Simulation summary

HSE06 ΔSCF gives a Zr atom (bonded to 1 H at 2.02 Å and 6 O at 2.15 to 2.33 Å; bonded to the added H; 1.5 Å into the orthorhombic Hf0.5Zr0.5O2 from the interface) at an O vacancy with added H (charge 0; spin moment 1 μB; 0.7 Å into the orthorhombic Hf0.5Zr0.5O2 from the interface) in a stack of Hf0.5Zr0.5O2 (orthorhombic, (100) orientation) on SiO2 (amorphous) (remark: atoms' shifts narrowly missed their lab check; one small model of the interface; the alloy is an ordered stand-in; the mean of any spin-split line) a Zr 3d binding-energy shift relative to the defect-free orthorhombic Hf0.5Zr0.5O2 mean line of -1.98 eV.
PBEsol on r2SCAN geometries predicts that a PKA on the Al sublattice of cubic aluminium antimonide (F-43m) (bonded to 4 Sb, 144-atom cell at 0 K, kicked along [-1 1 0.2], 43° from pointing at a bonded neighbour, on a line that passes 0.6 Å from the Al atom 4.3 Å ahead, one trajectory after a recoil of 9.95 eV) (remark: not checked against measurements) has a stored energy E_stored of the displacement damage after structural relaxation of 3.81 eV.
RPBE//r2SCAN+rVV10 gives the etch step *Zn + *OH + HF(g) + HF(g) → *Zn-F + HF(g) + H2O(g) (HF turning OH into H2O, with a second HF as the proton's relay) on hydroxylated wz-ZnO(0001) with 5.6 bridging OH per nm² (1.08 nm² cell) (remark: not checked against measurements; the polar slab has an unscreened field; the product is barely a minimum) a ΔE (separated reactants → adsorbed products) of -1.64 eV and an energy change on desorption of both gaseous product molecules of 1.15 eV.
HSE gives a substitutional iron impurity at the yttrium site in cubic yttrium(III) oxide (charge +1, spin 2, on the Y site with 6 O at a mean 2.28 Å, about Ci symmetry, nucleus: Y with 6 O at 2.22 to 2.39 Å, 3.43 Å from the atom with the most spin, mean of 2 alike) (remark: hardly checked against measurements for such a metal; the isotropic part lacks core polarization) a ⁸⁹Y principal hyperfine coupling constant (smallest in magnitude) of -1.36 MHz, an intermediate-magnitude principal value of the ⁸⁹Y hyperfine tensor of -1.51 MHz and a largest-magnitude principal value of the ⁸⁹Y hyperfine tensor of -2.21 MHz.
rev-vdW-DF2 gives the solid phase of Fe2(CO)6(Se2) (molecular crystal, space group P-1, 2 formula units per primitive cell) a minimum intermolecular Fe–O distance of 3.97 Å.
DD-r2SCAN gives a substitutional titanium impurity at the boron site in cubic boron nitride (F-43m) (in its lowest form at each charge) (remark: not checked against measurements) a ΔV_rel (q = -1, EF = EV) of 13.4 Å3, a relaxation volume ΔV_rel of the -1 charge state, Fermi energy at the conduction band edge of 12.8 Å3, a sensitivity of the defect formation energy to biaxial tensile strain in the (001) plane, charge state -1, electron chemical potential at the VBM of -539 meV/% and a strain derivative of the defect formation energy under uniaxial tension along [110], charge state -1, Fermi level at the VBM of -272 meV/%.
harmonic transition-state theory on RPBE//rev-vdW-DF2 predicts that the reaction CH3OH* → CH3* + OH* on Ir(111) precovered with 2.5 Me-amd per nm² (1.61 nm² cell, Me-amd: N,N'-dimethylacetamidinate) (remark: a lower path, on which other bonds change too, may exist) has a log10 of the forward rate coefficient in s⁻¹ at 200 °C of -13.3, a log10 of the forward rate coefficient in s⁻¹ at 300 °C of -8.9, a log10 of the forward rate coefficient in s⁻¹ at 400 °C of -5.7, a log10(k_rev/s⁻¹) at 300 °C, per site at unit coverages of -6.0 and a log₁₀ of the reaction probability per gas-surface collision at 300 °C, without blocking by the layer of -23.1.
DD-RSH-CAM predicts that Pb on Mg's site in MgAl2O4 spinel (Fd-3m) (remark: spin-orbit coupling matters here, and is left out; the host's gap may be too wide) has a charge-state transition level (+2/+1) referenced to the VBM of 4.08 eV, a charge-state transition level (+2/+1) under the CBM of 5.16 eV, a charge-state transition level (+1/0) referenced to the VBM of 4.72 eV and a charge-state transition level (+1/0) under the CBM of 4.51 eV.
RPBE gives cobalt-vacancy-assisted migration of cobalt-site gold in hcp cobalt metal (path: the lowest for long-range travel) (remark: a rival form or path lies close; this method missed its lab check) a lowest eigenvalue of the saddle-point elastic dipole tensor relative to the orientation-averaged ground state (positive for lattice expansion) of -1.9 eV, a middle principal value of the elastic dipole difference between the transition state and the orientational average of the ground state, positive for expansion of 2.8 eV and a max. principal value of the migration dipole tensor, transition state minus orientational average of the ground state (> 0 for expansion) of 6.1 eV.
r²SCAN gives Al on Si's site at the Si core of the 30° Shockley partial in SiC (F-43m) (Burgers vector 1/6⟨112⟩, line along ⟨110⟩, glide plane (111), core structure: glide set, with its core atoms paired along the line, one defect per 12.3 Å of line) a distance between aluminum and its closest atom in the bulk, charge -1 of 1.97 Å and a net charge on the aluminum atom from Löwdin population analysis, for the bulk defect with total charge -1 of 0.82 e.
r²SCAN predicts that Nb_Mg-doped MgZnO2 (Pmc21) at 12.5% site fraction, 2.6×10²¹ Nb/cm³ (ordered alloy, periodic array of neutral dopants, at the undoped r2SCAN lattice, no spin-orbit coupling) (remark: the same calculation in HSE06 missed its lab check) has a calculated Eg(doped) − Eg(undoped), taken between host-like band edges of 0.019 eV.
one-shot HSE06 on r2SCAN+rVV10 orbitals and geometries gives an unsupported 8-cation-layer (011) slab cleaved from ferroelectric o-Hf0.5Zr0.5O2 (Pca21) (polar axis c, Hf and Zr in alternate planes, with 4 H2O taken up on each face and 1 × (H⁺ taken off on the positive face and H⁺ added on the negative face) per 37 Å² cell) (remark: not checked against measurements; the bare film is only metastable) a reaction energy ΔE_rxn for H2O uptake (per cell, bare-film reference, negative if downhill) of -8.986 eV.
r²SCAN gives interstitial hydrogen in zincblende zinc monoselenide (charge -1, C2v symmetry, local vibrational mode: the highest of 3, an asymmetric Zn-H-Zn stretch) (remark: the structure may be metastable in r2SCAN) a kinetic energy distribution (KED) fraction for the H atom in the defect of 0.99 and an angle between ⟨110⟩ and the displacement of the defect H atom of 1 °.
ωB97X-D3(BJ) gives the gas-phase reaction SnHCl3 + H2 → SnH2Cl2 + HCl an entropy of the singlet transition state relative to the separated reactants at 298 K and 1 bar of -102.4 J/(mol K) and a zero-point energy correction to the activation enthalpy from separated reactants (singlet pathway) of 7.0 kJ/mol.
r2SCAN+rVV10 gives an unsupported 4-cation-layer (011) slab cleaved from ferroelectric o-ZrO2 (Pca21) (polar axis c, with 3 H2O taken up on each face and 1 × (H⁺ taken off on the positive face and H⁺ added on the negative face) per 38 Å² cell) (remark: the same calculation in HSE06 missed its lab check; some molecules are loosely bound and turn easily; sensitive to the arrangement of H; the k-mesh can miss a band edge) an IE from the bulk valence band edge (P⁺ face) of 6.17 eV.
LAK on r2SCAN geometries gives a Zn atom (with a share of the trapped electrons; neighbours O at 1.95, 2.02 and 2.03 Å; nearest metal Ga at 2.53 Å; 1.72 Å from the defect) at an O vacancy (charge 0; the missing O was bonded to 1 Ga and 3 Zn; nearest metals Ga at 1.6 Å, Zn at 1.7 Å, Zn at 1.9 Å, Zn at 2.4 Å and Zn at 3.4 Å) in amorphous 2:1:3 indium-gallium-zinc oxide (remark: such values missed their lab check; a learned potential made the glass; the sign means little, as η is near 1) a ⁶⁷Zn quadrupolar coupling constant C_Q of 9.0 MHz and an EFG asymmetry parameter η of 0.99.